DFT results

At the r2SCAN on HSE06 geometries level, the v_N-Ga_Al associate in AlN (charge 0, spin 1/2, about C1 symmetry, nucleus: Al with 3 N at 1.88 to 1.91 Å, 3.09 Å from the atom with the most spin) shows a ²⁷Al C_Q of 8.60 MHz and a net unpaired spin inside the atomic Voronoi polyhedron of 0.123 electrons.